## a single W adatom on one layer of pseudomorphic Ti on Ta(110)
DFT-PBEsol results
remark: the same calculation in r2SCAN+rVV10 missed its lab check on metal adatoms; the added element's arrangement is assumed
energy change on adsorbing an isolated atom on the surface (negative if bound): -6.691 eV